Calculated properties

Ru_C in 3C-silicon carbide [No. 216] (atoms exchanged with reservoirs of the pure elements) was studied in rev-vdW-DF2 with HSE06 band edges (remark: not converged with the cell's size; not checked against measurements), where its formation energy with the Fermi level at midgap equals 4.99 eV and its most stable charge state with the Fermi level at midgap equals 0.00 e.